Q: What does r2SCAN give for Co at the Ir(111)/3C-SiC(111) coincidence interface with Si-terminated SiC (preferred site, area per solute 0.77 nm², surface cell ratio 4:3, relative rotation 30°, residual SiC strain 1.9% / 1.9%) (remark: an idealized interface, with no sites tried inside the SiC)?
A: The d_min(Co-Ir) at the Co solute is 2.63 Å, the d_min(Co-C) at the Co solute is 2.85 Å, the d_min(Co-Si) at the Co solute is 2.98 Å, the Bader charge on the Co solute atom is 0.60 e, the μ_Hirshfeld(Co solute) is 1.99 μ_B and the Co solute Voronoi volume is 14.6 Å³.